First-principles data

When rhombohedral LaPdCuAl [R3m] is calculated with r2SCAN, the imaginary part of the dielectric constant due to interband transitions at 3 eV is 9.8 and the imaginary part of the dielectric constant due to interband transitions at 5 eV is 7.8. We ran r2SCAN+rVV10 on monoclinic Cs2Cu2AuBr6 [C2/m] and found that its imaginary part of the dielectric constant due to interband transitions at 3 eV is 1.4 and its imaginary part of the dielectric constant due to interband transitions at 5 eV is 1.6. When Y2ZrIr2In3 [Amm2] is calculated with r2SCAN, the imaginary part of the dielectric constant due to interband transitions at 0.5 eV is 89, the imaginary part of the dielectric constant due to interband transitions at 0.75 eV is 60, the imaginary part of the dielectric constant due to interband transitions at 1 eV is 41, the imaginary part of the dielectric constant due to interband transitions at 1.25 eV is 34, the imaginary part of the dielectric constant due to interband transitions at 1.5 eV is 26 and the imaginary part of the dielectric constant due to interband transitions at 2 eV is 21. When hexagonal ScTiCo [P-62m] is calculated with r2SCAN, the imaginary part of the dielectric constant due to interband transitions at 3 eV is 22 and the imaginary part of the dielectric constant due to interband transitions at 5 eV is 7.3. When NiAuSn4 [P21/c] is calculated with r2SCAN, the imaginary part of the dielectric constant due to interband transitions at 0.5 eV is 90, the imaginary part of the dielectric constant due to interband transitions at 0.75 eV is 85, the imaginary part of the dielectric constant due to interband transitions at 1 eV is 63, the imaginary part of the dielectric constant due to interband transitions at 1.25 eV is 48, the imaginary part of the dielectric constant due to interband transitions at 1.5 eV is 41 and the imaginary part of the dielectric constant due to interband transitions at 2 eV is 31. When ScGa2Al6 [C2/m] is calculated with r2SCAN, the imaginary part of the dielectric constant due to interband transitions at 3 eV is 16 and the imaginary part of the dielectric constant due to interband transitions at 5 eV is 3.9. We ran r2SCAN on tetragonal MgCo2Ge2 [I4/mmm] and found that its imaginary part of the dielectric constant due to interband transitions at 0.5 eV is 35, its imaginary part of the dielectric constant due to interband transitions at 0.75 eV is 24, its imaginary part of the dielectric constant due to interband transitions at 1 eV is 20, its imaginary part of the dielectric constant due to interband transitions at 1.25 eV is 28, its imaginary part of the dielectric constant due to interband transitions at 1.5 eV is 32 and its imaginary part of the dielectric constant due to interband transitions at 2 eV is 11. When ScMnCoSi2 [I-4m2] is calculated with r2SCAN, the imaginary part of the dielectric constant due to interband transitions at 0.5 eV is 27, the imaginary part of the dielectric constant due to interband transitions at 0.75 eV is 31, the imaginary part of the dielectric constant due to interband transitions at 1 eV is 41, the imaginary part of the dielectric constant due to interband transitions at 1.25 eV is 27, the imaginary part of the dielectric constant due to interband transitions at 1.5 eV is 20 and the imaginary part of the dielectric constant due to interband transitions at 2 eV is 18. We ran r2SCAN+rVV10 on tetragonal CeScSb [I4/mmm] and found that its imaginary part of the dielectric constant due to interband transitions at 0.5 eV is 32, its imaginary part of the dielectric constant due to interband transitions at 0.75 eV is 20, its imaginary part of the dielectric constant due to interband transitions at 1 eV is 15, its imaginary part of the dielectric constant due to interband transitions at 1.25 eV is 15, its imaginary part of the dielectric constant due to interband transitions at 1.5 eV is 12 and its imaginary part of the dielectric constant due to interband transitions at 2 eV is 7.6. When orthorhombic La3Ir4Zn4 [Immm] is calculated with r2SCAN, the imaginary part of the dielectric constant due to interband transitions at 3 eV is 15 and the imaginary part of the dielectric constant due to interband transitions at 5 eV is 6.9. When monoclinic Mg2Pd3Ga2 [C2/m] is calculated with r2SCAN, the imaginary part of the dielectric constant due to interband transitions at 0.5 eV is 55, the imaginary part of the dielectric constant due to interband transitions at 0.75 eV is 28, the imaginary part of the dielectric constant due to interband transitions at 1 eV is 22, the imaginary part of the dielectric constant due to interband transitions at 1.25 eV is 19, the imaginary part of the dielectric constant due to interband transitions at 1.5 eV is 19 and the imaginary part of the dielectric constant due to interband transitions at 2 eV is 13. We ran r2SCAN on orthorhombic Nb4Rh5Ga [Pmmm] and found that its imaginary part of the dielectric constant due to interband transitions at 3 eV is 19 and its imaginary part of the dielectric constant due to interband transitions at 5 eV is 14. We ran r2SCAN on Zn5Al7 [Pmm2] and found that its imaginary part of the dielectric constant due to interband transitions at 0.5 eV is 210, its imaginary part of the dielectric constant due to interband transitions at 0.75 eV is 70, its imaginary part of the dielectric constant due to interband transitions at 1 eV is 33, its imaginary part of the dielectric constant due to interband transitions at 1.25 eV is 22, its imaginary part of the dielectric constant due to interband transitions at 1.5 eV is 20 and its imaginary part of the dielectric constant due to interband transitions at 2 eV is 35. We ran r2SCAN on LaZn2Al3 [P6/mmm] and found that its imaginary part of the dielectric constant due to interband transitions at 0.5 eV is 55, its imaginary part of the dielectric constant due to interband transitions at 0.75 eV is 42, its imaginary part of the dielectric constant due to interband transitions at 1 eV is 37, its imaginary part of the dielectric constant due to interband transitions at 1.25 eV is 41, its imaginary part of the dielectric constant due to interband transitions at 1.5 eV is 33 and its imaginary part of the dielectric constant due to interband transitions at 2 eV is 23. We ran r2SCAN on tetragonal ScNi2RuC [P4/mmm] and found that its imaginary part of the dielectric constant due to interband transitions at 0.5 eV is 34, its imaginary part of the dielectric constant due to interband transitions at 0.75 eV is 24, its imaginary part of the dielectric constant due to interband transitions at 1 eV is 17, its imaginary part of the dielectric constant due to interband transitions at 1.25 eV is 17, its imaginary part of the dielectric constant due to interband transitions at 1.5 eV is 16 and its imaginary part of the dielectric constant due to interband transitions at 2 eV is 22. We ran r2SCAN on Sr3Cu4Au2 [C2/m] and found that its imaginary part of the dielectric constant due to interband transitions at 3 eV is 8.0 and its imaginary part of the dielectric constant due to interband transitions at 5 eV is 3.2. When tetragonal Ba2Ag3AuIn4 [P-4m2] is calculated with r2SCAN, the imaginary part of the dielectric constant due to interband transitions at 0.5 eV is 70, the imaginary part of the dielectric constant due to interband transitions at 0.75 eV is 36, the imaginary part of the dielectric constant due to interband transitions at 1 eV is 33, the imaginary part of the dielectric constant due to interband transitions at 1.25 eV is 31, the imaginary part of the dielectric constant due to interband transitions at 1.5 eV is 23 and the imaginary part of the dielectric constant due to interband transitions at 2 eV is 12. We ran r2SCAN+rVV10 on BaCaAu4Bi2 [R-3m] and found that its imaginary part of the dielectric constant due to interband transitions at 0.5 eV is 75, its imaginary part of the dielectric constant due to interband transitions at 0.75 eV is 50, its imaginary part of the dielectric constant due to interband transitions at 1 eV is 33, its imaginary part of the dielectric constant due to interband transitions at 1.25 eV is 27, its imaginary part of the dielectric constant due to interband transitions at 1.5 eV is 19 and its imaginary part of the dielectric constant due to interband transitions at 2 eV is 14. We ran r2SCAN on monoclinic Y2Ru2Si2B [C2/m] and found that its imaginary part of the dielectric constant due to interband transitions at 0.5 eV is 30, its imaginary part of the dielectric constant due to interband transitions at 0.75 eV is 21, its imaginary part of the dielectric constant due to interband transitions at 1 eV is 21, its imaginary part of the dielectric constant due to interband transitions at 1.25 eV is 19, its imaginary part of the dielectric constant due to interband transitions at 1.5 eV is 17 and its imaginary part of the dielectric constant due to interband transitions at 2 eV is 13. We ran r2SCAN on CaAu7Zn5 [Imm2] and found that its imaginary part of the dielectric constant due to interband transitions at 0.5 eV is 110, its imaginary part of the dielectric constant due to interband transitions at 0.75 eV is 69, its imaginary part of the dielectric constant due to interband transitions at 1 eV is 59, its imaginary part of the dielectric constant due to interband transitions at 1.25 eV is 39, its imaginary part of the dielectric constant due to interband transitions at 1.5 eV is 28 and its imaginary part of the dielectric constant due to interband transitions at 2 eV is 16. When monoclinic Ag7Au5 [C2/m] is calculated with r2SCAN, the imaginary part of the dielectric constant due to interband transitions at 0.5 eV is 98, the imaginary part of the dielectric constant due to interband transitions at 0.75 eV is 35, the imaginary part of the dielectric constant due to interband transitions at 1 eV is 13, the imaginary part of the dielectric constant due to interband transitions at 1.25 eV is 6.3, the imaginary part of the dielectric constant due to interband transitions at 1.5 eV is 3.6 and the imaginary part of the dielectric constant due to interband transitions at 2 eV is 1.7. We ran r2SCAN on cubic Ba4CuSb3O12 [Im-3m] and found that its imaginary part of the dielectric constant due to interband transitions at 3 eV is 1.7 and its imaginary part of the dielectric constant due to interband transitions at 5 eV is 1.2. We ran r2SCAN on ErHg [Pm-3m] and found that its imaginary part of the dielectric constant due to interband transitions at 0.5 eV is 21, its imaginary part of the dielectric constant due to interband transitions at 0.75 eV is 14, its imaginary part of the dielectric constant due to interband transitions at 1 eV is 12, its imaginary part of the dielectric constant due to interband transitions at 1.25 eV is 15, its imaginary part of the dielectric constant due to interband transitions at 1.5 eV is 19 and its imaginary part of the dielectric constant due to interband transitions at 2 eV is 16. We ran r2SCAN on BaPd3In2 [P6/mmm] and found that its imaginary part of the dielectric constant due to interband transitions at 3 eV is 9.6 and its imaginary part of the dielectric constant due to interband transitions at 5 eV is 5.1.